First-principles data

* MgCd3Pb2O8 (space group R-3m): r²SCAN (remark: doubtful: it includes the strain energy of another functional's geometry) energy of mixing from Cd2PbO4 and Mg2PbO4 in the Fd-3m structure 25.25 meV/atom